Computed values

We ran HSE06 hybrid DFT on rhombohedral CdRb₂Cs₂Sb₂ (R3̄m) and found that its calculated least direct gap is 1.45 eV, its calculated band gap with spin-orbit coupling is 1.25 eV and its calculated least direct gap with spin-orbit coupling is 1.27 eV.

We ran r2SCAN meta-GGA on tetragonal SnZr₂Mg (P4/mmm) and found that its quadrupole coupling size (Zr) is 22.1 MHz, its highest NQR line (Zr) is 5.93 MHz, its field gradient Vzz (Sn) is -8.57 ×10²¹ V/m² and its field gradient's asymmetry (Sn) is 0.00.

When monoclinic TiLiKN₂ (C2/m) is calculated with r2SCAN meta-GGA, the mean electron mass is 1.40 electron masses.

We ran r2SCAN+rVV10 shifted to the HSE06 gap on C20H22B2N2O14 (P-1) and found that its refractive index at long wavelengths is 1.76, its electronic permittivity is 3.08, its refractive index at 589 nm is 1.80, its birefringence at long wavelengths is 0.386, its birefringence at 589 nm is 0.428 and its Abbe number is 22.

We ran r2SCAN+U on triclinic TiRhF₆ (P1̄) and found that its distance to the next valence band of its spin is 0.21 eV.

We ran r2SCAN meta-GGA on rhombohedral NiCo₂Fe₆Y₃ (R3̄m) and found that its states at the Fermi level is 0.61 per eV per atom.

We ran r2SCAN meta-GGA on monoclinic MnCu₂S₃ (C2/m) and found that its net moment is 0.50 μB per atom.

When monoclinic Pt₆Ni₂Ge (C2/m) is calculated with r2SCAN meta-GGA, the mean Bader basin volume (Ni) is 10.0 Å³, the mean Bader basin volume (Pt) is 16.3 Å³ and the mean Bader basin volume (Ge) is 11.3 Å³.

When tetragonal PdFe₂Nb₈Sb₄ (I4̄2m) is calculated with r2SCAN meta-GGA, the mean Bader charge (Nb) is 0.69 e, the mean Bader charge (Fe) is -0.77 e, the mean Bader charge (Pd) is -0.52 e and the mean Bader charge (Sb) is -0.87 e.

We ran r2SCAN+rVV10 on rhombohedral CeCaAs₂ (R3̄m) and found that its band centre from the valence band top (filled shells, As 4p) is -1.26 eV.

When hexagonal UCeH₂Br₄ (P6̄m2) is calculated with r2SCAN+rVV10, the electron mass (in the ab plane) is 26 m_e.

We ran r2SCAN+U on Sr4ScV3O12 (I4/mmm) and found that its energy of formation is -3.09 eV per atom.

We ran r2SCAN meta-GGA on Pd2In2Sn (Pmmn) and found that its resistivity times mean free path along worst axis is 22.3 ×10⁻¹⁶ Ω m².

We ran r2SCAN meta-GGA on monoclinic Ga₄Co₂Y₃ (C2/m) and found that its elastic constant (C46) is -0.3 GPa.

When tetragonal Sn₂La₄C (I4/mmm) is calculated with r2SCAN meta-GGA, the resistivity times mean free path along worst axis is 212 ×10⁻¹⁶ Ω m².

When tetragonal SnNi₂LaGe (P4/nmm) is calculated with r2SCAN meta-GGA, the field gradient Vzz (La) is 5.72 ×10²¹ V/m², the field gradient's asymmetry (La) is 0.00, the quadrupole coupling size (La) is 28.5 MHz, the highest NQR line (La) is 6.10 MHz, the field gradient Vzz (Sn) is -15.4 ×10²¹ V/m² and the field gradient's asymmetry (Sn) is 0.00.

We ran HSE06 hybrid DFT on monoclinic Li₂B₂O₈H₄ (P2₁/c) and found that its calculated band gap is 6.09 eV.

When orthorhombic GaZn₂PdSr (Imm2) is calculated with r2SCAN meta-GGA, the reflectance (450 nm) is 60 %, the reflectance (550 nm) is 69 %, the reflectance (633 nm) is 72 % and the reflectance (650 nm) is 71 %.

When TaMnGa (Imma) is calculated with r2SCAN meta-GGA, the energy of formation is -0.26 eV per atom.

We ran r2SCAN meta-GGA on CoGaAl (Pnma) and found that its unscreened plasma energy of free electrons is 3.64 eV, its least unscreened plasma energy over polarisations is 2.87 eV, its lowest plasmon is 16.98 eV, its sunlight absorbed by an opaque piece is 50 %, its daylight through a 10 nm film is 40 % and its width of hyperbolic range is 0.00 eV.

When tetragonal Ga₄Mn₂Hf (I4/mmm) is calculated with r2SCAN meta-GGA, the states at the Fermi level per eV per atom of its element (Hf 5d) is 0.74, the states at the Fermi level per eV per atom of its element (Mn 3d) is 0.53, the states at the Fermi level per eV per atom of its element (Ga 4s) is 0.024 and the states at the Fermi level per eV per atom of its element (Ga 4p) is 0.13.

When C6H6As2Cl4N2 (P-1) is calculated with r2SCAN+rVV10, the energy above hull is 206 meV/atom, the cohesive energy is 4.32 eV/atom and the density is 2.28 g/cm³.

We ran r2SCAN meta-GGA on orthorhombic PbZnVO₅H (Pnma) and found that its mean electron mass is 5.40 electron masses.

We ran r2SCAN+U on BaPuF6 (R-3m) and found that its site moments (Pu) is 3.51 μB.

When orthorhombic Al₅AgY₆ (Cmmm) is calculated with r2SCAN meta-GGA, the colour CIELAB (L*) is 81, the colour CIELAB (a*) is 1, the colour CIELAB (b*) is 3 and the colour CIELAB (C*) is 3.

We ran r2SCAN+rVV10 on orthorhombic RhCa₃ (Cmcm) and found that its interband ε2 (0.5 eV) is 40, its interband ε2 (0.75 eV) is 36, its interband ε2 (1 eV) is 32, its interband ε2 (1.25 eV) is 23, its interband ε2 (1.5 eV) is 15 and its interband ε2 (2 eV) is 11.

We ran r2SCAN meta-GGA on rhombohedral RuRh₂Ba₃O₉ (R3m) and found that its bulk over shear modulus is 2.36, its longitudinal sound speed is 4.97 km/s, its transverse sound speed is 2.59 km/s, its mean sound speed is 2.89 km/s, its Debye temperature is 359 K and its minimum lattice thermal conductivity is 0.98 W/(m K).

When monoclinic Ac₂TlNaTe₄ (P2/m) is calculated with r2SCAN+rVV10, the mean Bader basin volume (Na) is 11.4 Å³, the mean Bader basin volume (Tl) is 31.9 Å³, the mean Bader basin volume (Ac) is 27.7 Å³ and the mean Bader basin volume (Te) is 52.0 Å³.

When tetragonal BiEuRb (P4/nmm) is calculated with r2SCAN+rVV10, the volume is 44.8 Å³ per atom.

When MgBeB14 (Imma) is calculated with r2SCAN shifted to the HSE06 gap, the refractive index at long wavelengths is 2.97, the electronic permittivity is 8.81, the refractive index at 589 nm is 3.18, the birefringence at long wavelengths is 0.054, the birefringence at 589 nm is 0.077 and the onset of direct absorption at 1 per μm is 2.51 eV.

We ran r2SCAN + spin-orbit coupling on orthorhombic KMgN₂H₃ (Pnma) and found that its valence spin splitting is 0.00 meV, its valence spin splitting coefficient α is 0.00 eV Å, its conduction spin splitting is 0.00 meV and its conduction spin splitting coefficient α is 0.00 eV Å.

When orthorhombic Y₂BaSe₄ (Cmcm) is calculated with r2SCAN+rVV10, the elastic constant (C11) is 108 GPa, the elastic constant (C12) is 38.7 GPa, the elastic constant (C13) is 32.9 GPa, the elastic constant (C22) is 82.9 GPa, the elastic constant (C23) is 46.4 GPa and the elastic constant (C33) is 85.5 GPa.